crystal, case, theory, remark, result
amorphous In-Ga oxide (In:Ga = 1:2), "O atom (bonded to 1 In and 2 Ga at 1.82 to 2.04 Å), defect-free, quenched sample 2", r²SCAN, such values missed their lab check; a learned potential made the glass, quadrupole coupling C_Q of ¹⁷O 5.45 MHz; field-gradient asymmetry η 0.60
InGaZnO4 in the amorphous phase, "O atom (bonded to 1 In, 1 Ga and 1 Zn; 3.32 Å from the defect) at interstitial H (charge -1; as a hydroxyl; nearest metals Zn at 2.4 Å, Ga at 2.5 Å, Ga at 2.5 Å, In at 2.7 Å and Zn at 3.2 Å)", r²SCAN, "such values missed their lab check; a learned potential made the glass; metals trap two of the electrons, and in HSE06 such forms are almost never as stable as charge +1; includes a lasting rearrangement of the glass", quadrupole coupling C_Q of ¹⁷O 4.66 MHz; field-gradient asymmetry η 0.30
In2O3 in the amorphous phase, "O atom (bonded to 3 In at 2.03 to 2.16 Å), defect-free, quenched sample 4", HSE06 on r2SCAN geometries, such values missed their lab check; a learned potential made the glass, quadrupole coupling C_Q of ¹⁷O 5.05 MHz
amorphous In-Ga-Zn oxide (In:Ga:Zn = 1:3:2), "O atom (bonded to 2 Ga and 1 Zn; to 1 In, 2 Ga and 1 Zn without the defect; 2.58 Å from the defect) at an O vacancy holding one H (charge -1; as H on metal; the missing O was bonded to 2 In and 1 Ga; nearest metals Ga at 1.8 Å, In at 1.8 Å, In at 2.0 Å, Ga at 3.2 Å and Ga at 3.2 Å)", LAK on r2SCAN geometries, "such values missed their lab check; a learned potential made the glass; it may ionize in a larger cell; metals trap two of the electrons, and in HSE06 such forms are almost never as stable as charge +1", quadrupole coupling C_Q of ¹⁷O 5.35 MHz
amorphous In-Ga-Zn-O (In:Ga:Zn = 1:1:2), "O atom (bonded to 3 In at 2.07 to 2.13 Å), defect-free, quenched sample 2", r2SCAN with semicore states, such values missed their lab check; a learned potential made the glass, quadrupole coupling C_Q of ¹⁷O 2.70 MHz
amorphous In-Ga-Zn-O (In:Ga:Zn = 1:1:4), "O atom (bonded to 2 Ga and 2 Zn at 1.91 to 2.05 Å), defect-free, quenched sample 2", r2SCAN with semicore states, "such values missed their lab check; a learned potential made the glass; the sign means little, as η is near 1", quadrupole coupling C_Q of ¹⁷O -2.25 MHz
amorphous In-Ga-Zn oxide (In:Ga:Zn = 4:2:3), "O atom (bonded to 1 In and 2 Ga; 2.86 Å from the defect) at interstitial H (charge -1; as H on metal; nearest metals In at 1.9 Å, In at 1.9 Å, Ga at 2.8 Å, Ga at 2.9 Å and In at 3.2 Å)", r²SCAN, such values missed their lab check; a learned potential made the glass; usually not the lowest form at this charge, quadrupole coupling C_Q of ¹⁷O 5.38 MHz; field-gradient asymmetry η 0.18
amorphous In-Ga-Zn-O (In:Ga:Zn = 2:1:1), "O atom (bonded to 1 In, 1 Ga and 1 Zn; 2.79 Å from the defect) at an O vacancy holding one H (charge -1; as H on metal; the missing O was bonded to 2 In and 1 Ga; nearest metals Ga at 1.5 Å, In at 1.7 Å, In at 2.3 Å, Ga at 3.8 Å and In at 3.9 Å)", r²SCAN, "such values missed their lab check; a learned potential made the glass; metals trap two of the electrons, and in HSE06 such forms are almost never as stable as charge +1", quadrupole coupling C_Q of ¹⁷O 4.86 MHz; field-gradient asymmetry η 0.50